Compound  Space group  Method  Remark  Result
orthorhombic BaCaTi2O6  Amm2  HSE06  without LO-TO splitting  maximum zone-center phonon frequency (no LO-TO splitting) 773 1/cm
orthorhombic Ta4GeC2  Cmcm  r2SCAN, from the optical spectrum  -  intraband plasma energy ħω_p 3.30 eV
orthorhombic BaSbO2Cl(131) surface  Cmcm  r²SCAN  -  surface energy 0.46 J/m^2
tetragonal Pt5HgP  P4/mmm  a learned potential, quasi-harmonic to first order, on a structure that the potential relaxed and DFT didn't  -  average linear thermal expansion coefficient at 300 K (machine-learning potential) 9.8 ×10⁻⁶ K⁻¹; mean αL (ML potential, 300–1000 K) 10.1 ×10⁻⁶ K⁻¹; mean Grüneisen constant at 300 K using a machine-learned force field 2.66; (∂P/∂T)_V at 300 K from a machine-learned interatomic potential 6.78 MPa/K; αa(300 K) from a machine-learned interatomic potential 9.8 ×10⁻⁶ K⁻¹; b-axis CTE at 300 K (ML potential) 9.8 ×10⁻⁶ K⁻¹